Compound	Symmetry	Case	Functional	Result
Ge2Ga2Se5	P-3m1	at 2 GPa	DFT-LDA	average DOS within approximately ±0.2 eV of the Fermi level 0.203 states/eV per atom
Fe5Co3Pt2	P4/mmm	-	rev-vdW-DF2	average DOS within approximately ±0.2 eV of the Fermi level 0.815 states/eV per atom; spin polarization near the Fermi level -60.05 %; maximum atom-resolved spin moment 2.999 μB